Computed values

Cu5Sn2Te7 (C2), (112) surface; r²SCAN; surface energy γ: 0.37 J/m^2
orthorhombic ZnSiO3 pyroxene; HSE06; calculated minimum direct band gap: 5.54 eV
(112)-oriented DyRhGa5 surface (P4/mmm); RPBE; RPBE-calculated hydrogen adsorption energy ΔE_H*: -0.12 eV; ΔE_ads(OH) at the RPBE level: -0.76 eV; RPBE adsorption energy difference ΔE_H − ΔE_OH: 0.64 eV
(10-11)-oriented BaMg2P2 surface (P-3m1); band alignment (HSE06, as a correction to r²SCAN+rVV10); HSE06 driving force for photocatalytic H₂ evolution at pH 7: 1.89 eV; HSE06 driving force for water oxidation at pH 7: -1.33 eV; min(HER margin, OER margin) at pH = 7 (HSE06, most stable surface): -1.33 eV
(031)-oriented Hf5Zr3N2 surface (Ibam); r²SCAN; vacuum work function: 3.40 eV
PtAg2Se (Cmcm), (010) surface; RPBE; ΔE_ads(CO) at the RPBE level: -0.04 eV; ΔE_ads(COOH) at the RPBE level: 0.31 eV; RPBE adsorption energy difference (CO minus COOH): -0.35 eV
RbInO (C2/m); optB86b-vdW; calculated density: 4.86 g/cm3; energy relative to competing phases: -4 meV/atom
Ni6SiB2 (Immm), O_{i} defect; r²SCAN; O binding energy (one added atom): -0.54 eV; effective volume of one added oxygen atom: 9.8 Å³; difference in total cell magnetic moment (with minus without one interstitial O atom): 0.00 μB